crystal & space group & case & theory & result \\
\hline
MoSiC2 & P3m1 & V substituting for Mo (site 2 of 2), 1 in 8 & PBE & density of states within about 0.4 eV of the Fermi level 0.382 states/eV per atom \\
CsCNS & Pnma & Sb substituting for S, 12.5% Sb & PBE+D3(BJ) & net spin moment of the cell 1 μB; largest spin moment on one atom 0.304 μB \\